First-principles data

AlGeTe3 in P-31m was studied in rVV10, where its second-order elastic constant C33 equals 32.27 GPa, its second-order elastic constant C44 equals 6.23 GPa and its Voigt-Reuss-Hill Poisson ratio ν_VRH equals 0.286.
Ti8Ta6Al in R-3 was studied in DFT (PBEsol), where its second-order elastic constant C33 equals 188.9 GPa, its second-order elastic constant C44 equals 33.84 GPa, its Voigt-Reuss-Hill Poisson ratio ν_VRH equals 0.381, its aggregate compressional wave velocity VP equals 4.482 km/s, its polycrystalline transverse sound velocity equals 1.963 km/s and its Debye characteristic temperature from elastic data equals 256.7 K.
Within DFT (PBEsol), CaKRbH4 in I4mm is found to have a second-order elastic constant C33 of 39.17 GPa, a second-order elastic constant C44 of 11.56 GPa, a Voigt-Reuss-Hill Poisson ratio ν_VRH of 0.217, an aggregate compressional wave velocity VP of 4.363 km/s, a polycrystalline transverse sound velocity of 2.623 km/s and a Debye characteristic temperature from elastic data of 319.2 K.
Within DFT (PBEsol), NiIr2Zr in P4/mmm is found to have a second-order elastic constant C33 of 370.6 GPa, a second-order elastic constant C44 of 159.3 GPa and a Voigt-Reuss-Hill Poisson ratio ν_VRH of 0.281.